Relaxed structures from a DFT study of the reaction Co(CO)3(NO)* → Co(CO)3* + NO* on Co/Si-terminated CoSi(100) precovered with 12.8 H per nm²

They can include metastable forms and reference structures, such as a clean host or a free molecule. Learned potentials proposed many of the starting structures, and made any amorphous part.

A slab (Co48H15Si48), relaxed in rev-vdW-DF2 with the first 48 atoms held:
111
Lattice="12.4992 0 0 -3.1248 9.3744 0 0 0 25" pbc="T T F"
Co 0 2.219 6
Co 6.25 2.219 6
Co 3.125 5.344 6
Co 9.374 5.344 6
Co 0 8.469 6
Co 6.25 8.469 6
Si 0.983 0 6.055
Si 7.232 0 6.055
Si 4.107 3.125 6.055
Si 10.357 3.125 6.055
Si 0.983 6.25 6.055
Si 7.232 6.25 6.055
Si 4.687 0.58 6.874
Si 10.937 0.58 6.874
Co 2.468 1.562 6.929
Co 8.718 1.562 6.929
Si 1.562 3.704 6.874
Si 7.812 3.704 6.874
Co -0.657 4.687 6.929
Co 5.593 4.687 6.929
Si -1.562 6.829 6.874
Si 4.687 6.829 6.874
Co 2.468 7.812 6.929
Co 8.718 7.812 6.929
Co 4.687 2.468 8.21
Co 10.937 2.468 8.21
Co 1.562 5.593 8.21
Co 7.812 5.593 8.21
Co -1.562 8.718 8.21
Co 4.687 8.718 8.21
Si 0.58 1.562 8.264
Si 6.829 1.562 8.264
Si 3.704 4.687 8.264
Si 9.954 4.687 8.264
Si 0.58 7.812 8.264
Si 6.829 7.812 8.264
Co 5.344 0 9.139
Co 11.594 0 9.139
Si 3.125 0.983 9.084
Si 9.374 0.983 9.084
Co 2.219 3.125 9.139
Co 8.469 3.125 9.139
Si 0 4.107 9.084
Si 6.25 4.107 9.084
Co -0.906 6.25 9.139
Co 5.344 6.25 9.139
Si 3.125 7.232 9.084
Si 9.374 7.232 9.084
Co -0.013 2.213 10.43
Co 6.239 2.199 10.426
Co 9.381 5.331 10.42
Co 3.135 5.351 10.434
Co 0.002 8.461 10.429
Co 6.251 8.463 10.412
Si 7.237 0.015 10.499
Si 4.105 3.127 10.472
Si 10.353 3.127 10.501
Si 7.242 6.246 10.47
Si 0.997 6.267 10.486
Si -2.143 9.372 10.467
Si 4.688 0.576 11.293
Si 10.917 0.56 11.311
Co 2.467 1.549 11.341
Si 1.563 3.685 11.286
Si 7.807 3.681 11.297
Co 5.616 4.658 11.287
Si -1.557 6.812 11.279
Si 4.705 6.837 11.281
Co 8.753 7.8 11.326
Co 8.729 1.53 11.362
Co -0.634 4.689 11.38
Co 2.51 7.836 11.395
Co 4.641 2.474 12.605
Co 1.622 5.561 12.629
Co 7.829 5.612 12.587
Co -1.539 8.69 12.633
Si 0.558 1.498 12.698
Co 10.985 2.482 12.671
Si 0.598 7.73 12.722
Si 6.865 7.738 12.726
Co 4.782 8.737 12.664
Si 6.769 1.6 12.836
Si 3.764 4.694 12.76
Si 9.914 4.67 12.763
Co 5.322 6.192 13.381
Si 3.113 0.868 13.495
Co 2.185 3.011 13.519
Co 8.405 3.071 13.454
Si 0.074 4.061 13.534
Si 6.328 4.089 13.482
Co -0.939 6.197 13.503
Si 9.431 7.125 13.492
Si 3.249 7.157 13.548
Co 8.406 9.257 13.512
Si 9.432 0.979 13.577
Co 2.143 9.344 13.589
H 3.802 3.244 13.925
H 11.385 2.95 14.145
H 1.959 6.05 14.084
H -1.209 9.165 14.109
H 5.165 9.161 14.137
H 6.181 0.886 14.43
H 2.345 1.891 14.645
H 4.292 0.334 14.722
H 10.666 0.366 14.709
H 8.709 1.977 14.702
H 1.445 3.603 14.728
H -0.661 5.13 14.662
H 2.491 8.21 14.669
H 8.838 8.179 14.675
H -0.89 6.941 14.783
